First-principles data

r2SCAN+rVV10 predicts that the band of the bend of OH bonded to Hf and Si (one mode per cell) at the reacting site before the step O-HfCl3* + H2S → O-HfCl2(SH)* + HCl (earlier: HfCl4 binds at O-H and loses Cl as HCl) on α-cristobalite SiO2(101) with 4.9 single silanols per nm² (1.6 nm² cell) (remark: not checked against measurements) has a surface-normal component of the infrared intensity per cell of 110 km/mol.
PBEsol predicts that the band of the bend of SiH bonded to two Cl and Si (the lower in wavenumber of 2 such; one mode per cell) at the reacting site after the step SiH2Cl2(g) → SiHCl2* + H* (at the two atoms of one dimer (bare Si and bare Si)) on (2×1) reconstruction of clean Si(001) (2.4 nm² surface cell) (remark: not checked against measurements; the product may have lower forms) has a surface-normal component of the infrared intensity per cell of 68 km/mol.